gaseous Ir(acac)(C2H4)⁺, doublet, cation of: (acetylacetonato)(ethylene)iridium / ωB97X-D3(BJ) / Hirshfeld charge q(Ir) 0.58 e / total Hirshfeld charge of the acac fragment 0.22 e / net Hirshfeld charge on the ethylene ligand 0.20 e / Hirshfeld spin population on the Ir atom 0.95 / Hirshfeld spin population on the acetylacetonato ligand 0.02 / Hirshfeld spin population on the ethylene ligand 0.03